Computed values

## TiTaNbRh(110) (No. 99), 6.7 Å thick film
DFT-r2SCAN results
vacuum work function: 4.29 eV

## K4FeOsRu2O12 (No. 160)
DFT-r2SCAN results
maximum local spin moment: 3.955 Bohr magnetons

## TiHfCN (No. 123), Va_Ti^{0} defect, 32-atom cell, chemical potentials of the pure elements
DFT-r2SCAN results
remark: doubtful: the cell's symmetry or starting geometry may have kept it from a lower structure
energy of formation: 5.45 eV

## SrMgAl3 (I-4m2), neutral Al vacancy (4-fold site), 45-atom cell
r2SCAN-L results
average DOS within approximately ±0.4 eV of the Fermi level: 0.344 states/eV per atom